Calculated properties

We ran RPBE//r²SCAN+rVV10 on the reaction Hf(acac)* + F* + Hacac(g) → Hf(acac)2* + HF(g) at the added Hf atom (originally bonded to 6 F) on (100) HfF4 with one additional HfF4 unit (A = 1.52 nm² per surface cell) (remark: not checked against measurements) and found that its ligand uptake energy (negative = exothermic) is 0.38 eV.

When an F atom (in F3W; bonded to W; accepting an H bond from O; one of 3 alike) of the adsorbed product of the step O-H* + (O)2WF4* → (O)3WF3* + HF (earlier: WF6 binds at O-H and loses F as HF, then the grafted group loses F as HF to another O-H) on amorphous SiO2 with 4.1 OH per nm² (coverage 0.69 per nm²) is calculated with r²SCAN ΔSCF on r²SCAN+rVV10 geometries (remark: not checked against measurements; one small patch, and a learned potential made the glass; the surface is metastable, as it has a lower form; the product may have lower forms), the chemical shift ΔEb of the fluorine 1s binding energy relative to fluorine bonded to tungsten in WF6 vapour is -1.79 eV, the initial-state contribution to the fluorine 1s chemical shift from fluorine bonded to tungsten in WF6 vapour is -0.83 eV and the final-state term of ΔBE(F 1s) vs. gas-phase WF6 (reference F bonded to W) is -0.96 eV.

When w-AlN:In with In at 33.3% of cation sites (film orientation (0001), -1% biaxial strain, Al32In16N48 simulation cell, one quasi-random structure) is calculated with LDA (remark: not checked against measurements), the ε⊥(0) relative to c at fixed strain is 9.22 and the static relative permittivity εr along c at constant strain is 10.54.

When the gas-phase reaction SnH3(NHMe) → SnH3 + NHMe is calculated with CCSD(T)//PBE0-D3(BJ) (remark: not checked against measurements), the bond dissociation enthalpy at 298 K is 279.4 kJ/mol.

When Mg incorporated on the Al sublattice (Mg_Al) in tetragonal Al3 Ru2 (No. 139) (Al site with multiplicity 2 and Wyckoff letter a) is calculated with RPBE + defect scattering theory (remark: not checked against measurements), the direction-averaged residual resistivity per atomic percent in the dilute limit is 1.95 μΩ cm per at.%.

When an O atom (bonded to 3 In and 1 Ga; 2.86 Å from the defect) at an O vacancy holding one H (charge -1; as H on metal; the missing O was bonded to 2 In and 1 Ga; nearest metals Ga at 1.5 Å, In at 2.0 Å, In at 2.4 Å, Ga at 3.0 Å and Ga at 3.4 Å) in amorphous In-Ga oxide (In:Ga = 1:2) is calculated with LAK on r²SCAN geometries (remark: such values missed their lab check; a learned potential made the glass; metals trap two of the electrons, and in HSE06 such forms are almost never as stable as charge +1), the oxygen-17 quadrupolar coupling C_Q is 1.79 MHz.

We ran PBEsol + non-self-consistent spin-orbit coupling on rescaled r²SCAN geometries on a free-standing 1.78 nm thick (11-20) film of hexagonal osmium (No. 194) (at 300 K, for charge transport in the [0001] direction in a slab of 13 atomic planes) (remark: not checked against measurements; the relaxation wasn't fully converged; functionals differ widely on its moments) and found that its width-normalized ballistic conductance is 17.7 G₀/nm, its ballistic conductance normalised to cross-sectional area is 0.771 ×10¹⁵ S/m², its bulk-normalized ballistic conductance per area is 0.553 and its σ/σ_bulk in the constant relaxation time approximation with τ = τ_bulk is 0.284.

When orthorhombic molybdenum diphosphide (No. 36) (r²SCAN meta-GGA geometry, axes labelled b, c, a from longest to shortest) is calculated with r²SCAN + Boltzmann transport with a constant mean free path (remark: not checked against measurements), the Δρ⊥/ρ0 (orbital, averaged over three axes, Bλ = 100 T·nm) is 0.47 %, the Δρ⊥/ρ0 (orbital, averaged over three axes, Bλ = 1000 T·nm) is 27 %, the longitudinal orbital magnetoresistance Δρ/ρ at Bℓ = 100 T nm, averaged over three axes is 0.072 % and the longitudinal orbital magnetoresistance Δρ/ρ at Bℓ = 1000 T nm, averaged over three axes is 3.8 %.

We ran r2SCAN on an unsaturated Ga bond with As_2O back-bonds near the interface of Al2O3 on cation-terminated In0.5Ga0.5As(001) (0.5 Å into the In0.5Ga0.5As from interface 2, the lower cation-terminated (001) face of In0.5Ga0.5As against Al2O3, total charge 0, reaction: Ga• + HCl → Ga-Cl + H) (remark: one path at one site in one model; the dangling bond's spin starts on another atom; the released atom ends up bonded, not free; not checked against measurements) and found that its EIS − E(DB⁰) − E(HCl, gas) is 0.05 eV, its energy at the top of the minimum-energy path relative to the unreacted neutral dangling bond and isolated HCl is 0.11 eV and its reaction energy for infinitely separated reactants and products is 0.54 eV.

When the gas-phase ligand exchange Hf(CH3O)4 + Si2H6 → HfH(CH3O)3 + CH3OSiH2SiH3 is calculated with transition-state theory with Eckart tunneling on ωB97M-V//ωB97X-D3(BJ) (remark: not checked against measurements), the log10 of the fraction of collisions leading to reaction at 100 °C (high-pressure limit) is -10.0, the log10 of the fraction of collisions leading to reaction at 200 °C (high-pressure limit) is -8.6, the log10 of the fraction of collisions leading to reaction at 300 °C (high-pressure limit) is -7.9 and the log10 of the fraction of collisions leading to reaction at 400 °C (high-pressure limit) is -7.3.

We ran HSE06 on r²SCAN geometries on an In atom (bonded to 5 O; 2.56 Å from the defect) at interstitial H (charge +1; as a hydroxyl; nearest metals In at 2.6 Å, Zn at 2.6 Å, Ga at 2.7 Å, In at 2.8 Å and Zn at 2.8 Å) in amorphous InGaZnO4 of low density (5.24 g/cm³) (remark: such values missed their lab check, which had only other elements; a learned potential made the glass) and found that its C_Q (e²qQ/h) of ¹¹⁵In is -214 MHz.

We ran LDA on Lu-doped polar orthorhombic Hf0.5Zr0.5O2 (Pca2₁) with Lu on 18.8% of cation sites and charge-compensating vacancies on 4.69% of O sites (at zero stress, single quasirandom Hf13Zr13Lu6O61 supercell without domain walls, tensor axes: 1 long axis, 3 along P (P = 0 in fluorite)) (remark: not checked against measurements; the polar phase is strongly distorted) and found that its d33 piezoelectric coefficient is -1.7 pm/V, its d31 piezoelectric coefficient is 4.2 pm/V, its d32 piezoelectric coefficient is -2.3 pm/V, its d15 piezoelectric coefficient is 5.0 pm/V, its d24 piezoelectric coefficient is 14.0 pm/V and its d33,f (clamped film, along c) is -1.19 pm/V.